{"compound": "clean W(110)", "system": "full inhibitor layer of (dimethylamino)dimethyl(octyl)silane (bound by SiMe2(nOct)(NMe2) → SiC11H26N* + CH3*), 1.48 nm² cell, 1.3 molecules per nm²", "method": "r2SCAN+rVV10", "remark": "this form may be reached only by further steps", "maximum pinhole diameter after loss of the most weakly bound molecule [angstrom]": 4.1, "van der Waals footprint of the molecules as a fraction of the surface area": 0.95, "diameter of the largest opening between the molecules [angstrom]": 1.2, "mean molecular height above the surface, measured to the topmost atom [angstrom]": 7.8}
{"compound": "gaseous IrOI⁺", "system": "doublet, cation of: iodooxoiridium", "method": "ωB97M-V//ωB97X-D3(BJ)", "remark": "a ground state's spin is unsure; spin-contaminated", "quartet-state electronic energy with respect to the doublet state [eV]": 0.11}
{"compound": "gas-phase reaction NbF4Cl → NbF4 + Cl", "method": "a collision-limit estimate on PBE0-D3(BJ)", "remark": "not checked against measurements", "upper limit of log10 k∞ (k∞ in s⁻¹) at 200 °C": -21.7, "upper limit of log10 k∞ (k∞ in s⁻¹) at 300 °C": -14.9, "upper limit of log10 k∞ (k∞ in s⁻¹) at 400 °C": -10.2}
{"compound": "Si(100)-(2×1) with 0.5 ML NH2 and 0.5 ML H (one of each on every dimer, NH2 all on one side of the row)", "system": "band of the rock of CH3 bonded to Si (the 3rd highest in wavenumber of 3 such; 2 modes per cell) at the reacting site after the step N-H* + SiMe3(NMe2) → N-SiMe3* + HNMe2, 1.2 nm² cell", "method": "r2SCAN+rVV10", "remark": "not checked against measurements; this method's intensities are noisy on Si and Ge, and weak ones by twofold or more; the product may have lower forms", "infrared band strength per cell for out-of-plane polarisation [km/mol]": 0.2}
{"compound": "monoclinic hafnium dioxide", "system": "substitutional Na on the Hf site (NaHf), net spin 3 μB at charge +2 and 2 μB at charge +1", "method": "DFT-r2SCAN", "remark": "the spin is unsure; the same atoms are lower as another defect; one charge would lose its carrier to a band; such values missed their lab check", "effective harmonic phonon energy of the q = +2 potential energy curve in the +2/+1 configuration coordinate diagram [meV]": 21, "E_rel (q = +1, from the q = +2 geometry) [eV]": 0.93, "electron–phonon coupling strength (Huang–Rhys factor) in charge state +1, from the geometry of charge state +2": 25, "effective harmonic phonon energy of the q = +1 potential energy curve in the +2/+1 configuration coordinate diagram [meV]": 30, "spectral width of the emission at T = 0 K (e⁻ capture, initial q = +2) [eV]": 0.42}
{"compound": "gaseous AlF2(NH2)", "system": "name: amidodifluoroaluminium", "method": "CCSD(T)//ωB97X-D3(BJ)", "vertical ionisation energy (VIE) [eV]": 10.82}
{"compound": "a free-standing (111) film of 5 cation layers cut from polar orthorhombic (Pca21) ZrO2", "system": "polar axis c, with 4 H2O taken up on each face per 46 Å² cell", "method": "one-shot HSE06 on r2SCAN+rVV10 orbitals and geometries", "remark": "not checked against measurements; some molecules are loosely bound and turn easily; sensitive to the arrangement of H", "ionisation potential shift relative to the clean slab (measured from the bulk valence band maximum, averaged over the two faces) [eV]": -0.72}
{"compound": "4H-SiC (P63mc) with a substitutional As concentration of 3.0×10²¹/cm³ (6.25% of C lattice sites)", "system": "periodic array of neutral dopants, site beside 4 Si (hexagonal), at the undoped r2SCAN lattice, site symmetry 3m, no spin-orbit coupling", "method": "TASK on r2SCAN geometries", "remark": "not checked against measurements; another form is close in energy, and other methods may prefer it; its carriers are neither clearly free nor bound; the conduction band edge is ill-defined", "shift on doping of the fourth-lowest level into which the conduction band edge splits [eV]": 0.332, "spectral weight of the fourth-lowest level into which the conduction band edge splits [%]": 14}
{"compound": "Ag lattice-matched in-plane to an Re(0001) substrate", "method": "r2SCAN+rVV10", "remark": "this method missed its lab check on wetting", "wetting energy per atom for monolayer 1 (relative to unstrained bulk metal, negative if wetting is favorable) [eV]": -0.22, "layer 2 addition energy per atom, relative to the equilibrium bulk metal [eV]": -0.01, "layer 3 addition energy per atom, relative to the equilibrium bulk metal [eV]": 0.02, "areal energy cost of depositing the first monolayer from the bulk metal (negative if favorable) [J/m^2]": -0.53, "monolayer binding energy per adatom, relative to atoms in vacuum, for the first ML (> 0 if bound) [eV]": 3.39, "energy per atom to bury the first monolayer beneath the top substrate layer [eV]": 1.70}
{"compound": "O in place of one Co atom in the top plane of the ferromagnetic Co(0001) surface", "system": "O relaxes off the site", "method": "rev-vdW-DF2", "remark": "metastable, as the impurity lies lower away from the site", "Δz of O from the topmost clean-surface atoms (positive outward) [angstrom]": 0.77, "Δr(O) relative to the lattice site [angstrom]": 1.33, "shortest O–Co distance [angstrom]": 1.81, "partial charge on O from Bader analysis [e]": -0.93, "change in the slab's magnetic moment [μB]": -0.8, "maximum host-atom displacement [angstrom]": 0.41}
{"compound": "HfZrO4", "space_group": "Pc", "system": "Co on Hf's site, an ordered alloy, in its lowest form at each charge", "method": "DFT-r2SCAN", "remark": "the supercell may bias an open shell's anisotropy; not checked against measurements", "slope of defect formation energy vs. (001) biaxial tensile strain, charge state -3, Fermi level at VBM [meV/%]": -28, "dE_f/dε (uniaxial stress ∥ [100], tensile ε > 0, q = -3, EF = E_VBM) [meV/%]": 41}
{"compound": "gaseous GaMe2(iBu)⁺", "system": "doublet, cation of: isobutyldimethylgallium", "method": "ωB97X-D3(BJ)", "ZPE correction [eV]": 5.251}
{"compound": "unrelaxed (coherent) Si0.75Ge0.25(001)-(2×1) layer with the in-plane lattice of Si, −1.0% strain, H-terminated surface", "system": "reaction H* + H* → H2(g) (recombinative desorption) at neighbouring atoms of two dimers in one row (Si-H and Si-H), 2.36 nm² cell", "method": "HSE06-D3(BJ)//r2SCAN+rVV10", "remark": "not checked against measurements; one random arrangement of the alloy", "energy of reaction to the separated products [eV]": 2.37, "ΔE_rxn (adsorbed products, before desorption) [eV]": 2.29, "energy needed to release the adsorbed product into the gas phase [eV]": 0.08}
{"compound": "bare Pt(111)", "system": "tetrakis(dimethylamido)hafnium adsorbed on a full inhibitor layer of acetylacetone (enol) (bound by Hacac → C5H7O2* + ½ H2; 2.4 per nm²), less one molecule per cell,, 1.67 nm² cell", "method": "optB88-vdW//r2SCAN+rVV10", "remark": "not checked against measurements", "ΔE_ads for the molecularly adsorbed state (negative = stable) [eV]": -1.35}
{"compound": "an O vacancy with added N near the interface of amorphous Al2O3 on amorphous InGaZn4O7", "system": "5.2 Å into the amorphous Al2O3 from interface 1", "method": "DFT-HSE06", "remark": "one site in one model; this method missed its lab check", "isotropic hyperfine coupling constant A_iso of the 14N nucleus with the most spin density, charge state 0 [MHz]": 24.3}
{"compound": "nickel monosilicide", "space_group": "Pnma", "system": "Sn in solid solution, rich limits set by the pure elements or spontaneous vacancies, ignoring other compounds", "method": "PBEsol on r2SCAN geometries", "remark": "the same calculation in r2SCAN missed its lab check; this route is in doubt", "activation energy for Si-vacancy-mediated diffusion at equilibrium under Ni-rich conditions, referenced to the most stable site [eV]": 2.16, "equilibrium activation energy Q for diffusion via Si vacancies in the Si-rich limit, measured from its lowest-energy site [eV]": 3.34}